amorphous HfO2 surface bearing 6.7 OH groups per nm², hexamethyldisilazane adsorbed, A = 1.19 nm² per cell by r2SCAN+rVV10 (remark: not checked against measurements; one patch of a glass that a learned potential made) → molecular adsorption energy (negative if bound) -1.11 eV
titanium aluminide in P4/mmm, free-standing 0.63 nm diameter [001] nanowire, indices of the four-atom cell, 8 atoms per repeat, as Al4Ti4 by RPBE on rescaled r2SCAN geometries (remark: this method missed its lab check on elements' work functions) → work function 3.52 eV
Σ9 (221)[1-10] symmetric tilt CSL boundary in a bicrystal of CsCl-type RuAl with carbon in interstitial boundary sites, solute coverage of 1.25 nm⁻² by r2SCAN + Landauer transport (remark: this method missed its lab check on pure metals' clean boundaries; may not be converged) → ΔRA relative to the clean boundary 0.213 fΩ m², AR 1.06 fΩ m², electron reflection coefficient R (mean) 59.4 %, Landauer conductance per unit area 0.5589 ×10¹⁵ S/m²
dried amorphous SiO2, with strained, exposed Si and 1.4 free OH per nm², C atom (in C4H12NSi; bonded to 2 H, N and C; one of 2 alike) of reacted SiH2(NEt2)2 (split into C4H12NSi (on O) and C4H10N (on Si)), coverage 0.69 per nm² by HSE06 ΔSCF on r2SCAN+rVV10 geometries (remark: not checked against measurements; one small patch, and a learned potential made the glass; the surface is metastable, as it has a lower form; other products may be lower) → core-level C 1s binding-energy shift (relative to C bonded to 2 H, N and C in gaseous SiH2(NEt2)2) 0.25 eV